{"formula": "rearranged form of fluorinated β-Ga2O3(010), with terminal F and bridging F, after adsorbing 5.8 HF per nm²", "case": "removal of one surface atom as GaF3(g), 1.37 nm² cell", "xc": "r²SCAN+rVV10", "remark": "not checked against measurements; a rebuilt layer, which a real surface needn't reach; an upper bound", "E_removal (easiest site found, any ligands from the surface) [eV]": 3.13}
{"formula": "cyclo[C(CH₂CH₃)(O)CCHCHCH]* → cyclo[C(CH₂CH₃)(O)CCCHCH]* + H* on Ru(10-15)", "xc": "rev-vdW-DF2", "remark": "not checked against measurements", "Δ_rE for separately adsorbed species [eV]": -0.21}
{"formula": "fluorinated monoclinic HfO₂(-111) surface (18.3 F/nm²)", "case": "C atom (bonded to 3 H and C) of intact adsorbed acetic acid, adsorption density 0.76 nm⁻²", "xc": "r²SCAN+rVV10", "remark": "the surface is metastable, as it has a lower form; a bond of the surface opens", "internuclear distance of the carbon-hydrogen bond [angstrom]": 1.09, "C–C bond length [angstrom]": 1.48, "vertical position with respect to the top non-H surface atom prior to adsorption [angstrom]": 2.0}
{"formula": "freestanding (100)-oriented rutile TiO₂ (P42/mnm) film 6 cation layers thick", "case": "2×2 supercell, 8 H₂O adsorbed on each surface per 54 Å² cell", "xc": "one-shot HSE06 on r²SCAN+rVV10 orbitals and geometries", "remark": "not checked against measurements; some molecules are loosely bound and turn easily; sensitive to the arrangement of H; one-shot gaps come out too wide in this compound; the k-mesh can miss a band edge", "electron affinity (EA) based on the bulk conduction band edge, averaged over the top and bottom surfaces [eV]": 3.08}
{"formula": "loss of one H atom from adsorbed MoO(OH) to the Mo(111) surface, leaving MoO₂* and H*", "xc": "r²SCAN+rVV10//rev-vdW-DF2", "remark": "this method puts whole depositions too far uphill", "Δ_rE for separately adsorbed species [eV]": -0.76}
{"formula": "decomposition of chemisorbed or physisorbed SiI₂ to surface-bound SiI and I on Ni/Si-terminated NiSi(111)", "xc": "r²SCAN+rVV10//rev-vdW-DF2", "remark": "not checked against measurements; the surface itself rearranges; a bond is so stretched that an adsorbate may be little more than its pieces", "Δ_rE for separately adsorbed species [eV]": -0.85}
{"formula": "hydroxylated α-cristobalite SiO₂(101) (single silanols, 4.9 OH/nm²)", "case": "reacted Nb(NtBu)(NEt2)3 (turned into C16H41N4Nb (with H2 from the slab, on O)), adsorption density 0.61 nm⁻²", "xc": "r²SCAN on r²SCAN+rVV10 geometries", "remark": "other products may be lower", "E_vac(with adsorbate) − E_vac(without adsorbate) [eV]": -1.30}
{"formula": "zincblende Si₀.₅Ge₀.₅", "case": "Fe interstitial (Feᵢ), an ordered alloy, charge +1, spin 3/2, about C3v symmetry, nucleus: Ge with 4 Si at 2.40 to 2.47 Å and 1 Fe at 2.78 Å, 2.78 Å from the atom with the most spin, mean of 3 alike", "xc": "DD-PBE0 on HSE06 geometries", "Voronoi spin population of the atom [electrons]": 0.021}
{"formula": "Ir₅La", "sg": "#191", "case": "r²SCAN geometry", "xc": "DFT (r2SCAN)", "(ρ₀λ)_a, constant mean free path [×10⁻¹⁶ Ω m²]": 9.34, "resistivity–mean free path product for transport along c, constant-λ approximation [×10⁻¹⁶ Ω m²]": 5.58, "resistivity-mean free path product ρλ in the constant-λ approximation (from the orientationally averaged conductivity) [×10⁻¹⁶ Ω m²]": 7.63}
{"formula": "the gas-phase silylation TaF5 + Si2Cl6 → Ta(SiCl3)F4 + SiCl3F", "xc": "transition-state theory with Eckart tunneling on ωB97M-V//ωB97X-D3(BJ)", "remark": "not checked against measurements", "log₁₀ of the second-order rate constant (cm³ molecule⁻¹ s⁻¹) in the infinite-pressure limit at 100 °C": -32.6, "log₁₀ of the second-order rate constant (cm³ molecule⁻¹ s⁻¹) in the infinite-pressure limit at 200 °C": -29.0, "log₁₀ of the second-order rate constant (cm³ molecule⁻¹ s⁻¹) in the infinite-pressure limit at 300 °C": -26.6, "log₁₀ of the second-order rate constant (cm³ molecule⁻¹ s⁻¹) in the infinite-pressure limit at 400 °C": -24.8}
{"formula": "wurtzite AlN co-doped with Zn on 8.33% of cation sites and O on 8.33% of anion sites", "case": "no applied stress, one SQS realization with cell contents Al₄₄Zn₄N₄₄O₄", "xc": "DFT (PBEsol)", "remark": "not checked against measurements", "a-axis length [angstrom]": 3.121, "unit-cell dimension along the c axis [angstrom]": 5.002}
{"formula": "unsupported 2-cation-layer (001) slab cleaved from ferroelectric o-ZrO₂ (Pca21)", "case": "polar axis [001], no adsorbates, faces labeled by the initial (as-cut) polarization direction", "xc": "HSE06 on r²SCAN+rVV10 geometries", "remark": "not checked against measurements", "parent-crystal ΔE vs. bulk monoclinic (P21/c) [meV per cation]": 62.7}
{"formula": "aqueous conversion of [Hf(C2H4NO2)(OH)3(H2O)2] (distorted pentagonal bipyramidal, singlet, ligand bound by 1 O on N and 1 carbonyl O, protonated at amide N) to [Hf(C2H4NO2)(OH)3] (trigonal bipyramidal, singlet, ligand bound by 1 O on N and 1 carbonyl O, protonated at amide N)", "case": "balanced by liquid water; ligand, in any protonation state: acetohydroxamate", "xc": "LC-ωPBE-D3(BJ)/SMD//B3LYP-D4 with no outer waters", "remark": "not checked against measurements", "standard Gibbs energy change (ΔG°, 25 °C) [kJ mol⁻¹]": -11.9}
{"formula": "adsorbed SiH₄ on the clean (001) face of tetragonal W₂N (isostructural with β-Mo₂N)", "case": "coverage 0.68 per nm², reacted: split into SiH (on W) and 3 × H (on W), 3 Si-H bonds opened", "xc": "r²SCAN+rVV10", "remark": "the surface is metastable, as it has a lower form", "d_min(Si_ads-W_surf) [angstrom]": 2.50, "d_min(H_ads-W_surf) [angstrom]": 1.75}
{"formula": "atomic Br adsorbed on Si-terminated ZrSi2(021) (axes c < a < b)", "xc": "optB88-vdW//rev-vdW-DF2", "remark": "the same calculation in rev-vdW-DF2 missed its lab check on binding energies", "harmonic-oscillator adsorption free energy at 10 Pa, 200 °C [eV]": -2.44, "harmonic-oscillator adsorption free energy at 10 Pa, 300 °C [eV]": -2.24, "harmonic-oscillator adsorption free energy at 10 Pa, 400 °C [eV]": -2.03}
{"formula": "Ru(chd) adsorbed on Ru/Si-terminated CsCl-type RuSi(110)", "case": "chd: 1,3-cyclohexadiene", "xc": "rev-vdW-DF2", "d_min(Ru–Si), adsorbate Ru to surface Si [angstrom]": 2.31, "shortest bond from adsorbate Ru to surface Ru [angstrom]": 2.49, "longest Ru-C bond length in the adsorbate [angstrom]": 2.24, "length of the longest C-C bond within the adsorbed species [angstrom]": 1.54}
{"formula": "bare Cu(111)", "case": "one impact of a neutral 25 eV Ar atom, incident along the normal, aimed at a point 0.1 Å from the middle of the widest gap between the top atoms, on a line that passes 1.36 Å from Cu at the top and 1.47 Å from Cu at the top, slab at 0 K, depths below the host's highest atom, negative above it", "xc": "r²SCAN molecular dynamics", "remark": "one trajectory, not a mean", "E_kin,proj(t = 36.6 fs) [eV]": 2.80, "E_kin,proj(t = 78.4 fs) [eV]": 0.44, "E_kin,proj(t = 106.8 fs) [eV]": 1.48, "E_kin,proj(t = 129.2 fs) [eV]": 2.04, "E_kin,proj(t = 149.5 fs) [eV]": 2.20, "E_kin,proj(t = 169.3 fs) [eV]": 2.22}
{"formula": "the gas-phase dissociative ionization e⁻ + FeBr → Fe + Br⁺ + 2 e⁻", "xc": "r²SCAN-D4//ωB97X-D3(BJ)", "remark": "not checked against measurements; includes a large, rough spin-orbit shift; a ground state's spin is unsure", "thermodynamic threshold (T = 0 K) [eV]": 15.13}
{"formula": "4H-SiC", "sg": "P63mc", "case": "Ta migration by the interstitial mechanism, path: the lowest for long-range travel within one plane, charge 0", "xc": "DFT (PBEsol)", "remark": "not checked against measurements", "E_m [eV]": 1.91}
{"formula": "Al₃Ti", "sg": "#139", "case": "Ir on the Al site (Ir_Al), lowest-energy inequivalent site, rich limits bounded by the elemental phases or spontaneous vacancy formation, competing compounds not considered", "xc": "RPBE on r²SCAN geometries", "remark": "not checked against measurements", "Ir impurity formation energy in the Ti-rich limit, referenced to bulk Ir [eV]": -0.93, "Ir impurity formation energy in the Al-rich limit, referenced to bulk Ir [eV]": -0.41}
{"formula": "melt-quenched amorphous InGaZnO₄ (quench rate 3 K/ps)", "case": "O atom (bonded to 2 Ga; to 2 Ga and 1 Zn without the defect; 1.49 Å from the defect) at interstitial H (charge +1; as a hydroxyl; nearest metals Ga at 2.5 Å, Ga at 2.6 Å, In at 2.6 Å, In at 2.7 Å and In at 2.7 Å)", "xc": "HSE06 on r²SCAN geometries", "remark": "such values missed their lab check; a learned potential made the glass; the sign means little, as η is near 1", "NQCC C_Q for ¹⁷O [MHz]": 3.61}
{"formula": "the gas-phase dissociative electron attachment e⁻ + RuI(CO) → RuI⁻ + CO", "xc": "r²SCAN-D4//ωB97X-D3(BJ)", "remark": "not checked against measurements; a ground state's spin is unsure", "thermodynamic threshold (T = 0 K) [eV]": 0.59}
{"formula": "InGaZnO₄ (space group R3m) doped with 3.1×10²¹ cm⁻³ Ta on 25% of the Zn sites", "case": "layered Ga/Zn ordering, periodically repeated neutral impurities of C_s symmetry, r2SCAN lattice of the pure host crystal, spin-orbit coupling not included", "xc": "HSE06 on r²SCAN geometries", "remark": "this method missed its lab check; another form is close in energy, and other methods may prefer it", "optical bandgap increase with E_F raised rigidly in the undoped host bands to give the same electron count [eV]": 2.753, "optical effective mass m*_opt from rigidly filling the undoped host's conduction band with as many electrons [m_e]": 0.764, "unscreened free-carrier plasma energy from rigid filling of the undoped host's conduction bands to the same electron concentration [eV]": 3.33}
{"formula": "bare TiN (100) substrate", "case": "surface N atom (bonded to 5 Ti, and to C of the adsorbate; 0.4 Å above the adsorbate-free surface's top heavy atom) beside intact adsorbed tBuCOOH, adsorption density 0.86 nm⁻²", "xc": "r²SCAN+rVV10", "remark": "at best metastable, as a reacted form is lower", "shortest N–Ti bond [angstrom]": 2.19, "largest bond length d(N–Ti) [angstrom]": 2.63, "N–C bond length to the adsorbate [angstrom]": 1.48}
{"formula": "SiBrI₃ adsorbed on the Si-terminated Mo₃Si(110) surface", "xc": "detailed balance with unit sticking on r²SCAN+rVV10//rev-vdW-DF2", "remark": "the same calculation in rev-vdW-DF2 missed its lab check on binding energies", "log10 of the rate constant for desorption in s⁻¹ at 200 °C": -7.2, "log10 of the rate constant for desorption in s⁻¹ at 300 °C": -2.9, "log10 of the rate constant for desorption in s⁻¹ at 400 °C": 0.0}
{"formula": "a-InZnO (In:Zn = 1:3)", "case": "O atom (bonded to 1 In and 3 Zn; to 4 Zn without the defect; 3.73 Å from the defect) at an O vacancy (charge 0; the missing O was bonded to 1 In and 3 Zn; nearest metals Zn at 1.4 Å, Zn at 1.8 Å, In at 2.0 Å, Zn at 2.5 Å and Zn at 3.1 Å)", "xc": "DFT (r2SCAN)", "remark": "not checked against measurements; a learned potential made the glass; the structure isn't a minimum in HSE06; with the core hole its sign may differ", "O 1s binding energy shift in the initial-state approximation, relative to the O mean in the pristine film [eV]": 0.42, "initial-state ΔBE(O 1s) vs. the same atom without the defect [eV]": -0.24}
{"formula": "gas-phase reaction Fe(MeCp)2 → Fe(MeCp) + MeCp", "xc": "PBE0-D3(BJ)", "remark": "not checked against measurements; a ground state's spin is unsure", "ΔH_diss(298 K) of the bond [kJ mol⁻¹]": 381.0, "entropy of reaction at 298 K and 1 bar [J/(mol K)]": 249}
{"formula": "gaseous HfBr(NMe2)2", "case": "name: bromobis(dimethylamido)hafnium", "xc": "PBE0-D3(BJ)//ωB97X-D3(BJ)", "remark": "not checked against measurements", "vertical ionization energy [eV]": 6.14, "adiabatic IE [eV]": 5.95, "vertical electron affinity [eV]": 0.31, "EA_adiab [eV]": 0.39, "negative-ion vertical detachment energy [eV]": 0.55}
{"formula": "Zn₃Ni₂Si", "sg": "#227", "case": "r²SCAN geometry", "xc": "hybrid DFT (HSE06)", "ballistic conductance per unit area across the (001) plane [×10¹⁵ S/m²]": 0.570, "ballistic conductance per unit area across the (110) plane [×10¹⁵ S/m²]": 0.577, "ballistic conductance per unit area across the (111) plane [×10¹⁵ S/m²]": 0.573}
{"formula": "the first transition state in the aqueous cleavage of the Zn-O bond of Zn(OH)(H2O)2-OIn(OH)2(H2O) (a cluster model of an oxide of In, Ga, Zn or Sn, such as IGZO or ITO) by F⁻", "case": "3 further explicit waters, etchant at 1 mol/L, a path on which the metal first binds the new group; at this point: Zn-F forms", "xc": "ωB97M-V/SMD//B3LYP-D4", "WBI of the Zn–O bond to the leaving group": 0.16, "IAO atomic charge at the Zn centre [e]": 1.55, "leaving-oxygen IAO charge [e]": -1.02, "Wiberg bond index (WBI) for the incipient Zn–F bond": 0.05}
{"formula": "gaseous GeHMe3", "case": "name: trimethylgermane", "xc": "ωB97X-D3(BJ)", "zero-point vibrational energy (ZPVE) [eV]": 3.216}
{"formula": "CdTe", "sg": "#216", "case": "shear displacement of 1/2[1-10] across the (111) slip plane, shuffle set, free-hole concentration of 2×10²⁰ cm⁻³", "xc": "LDA on r²SCAN geometries", "remark": "not checked against measurements", "γ_us (normal and lateral relaxation) [mJ/m²]": 409}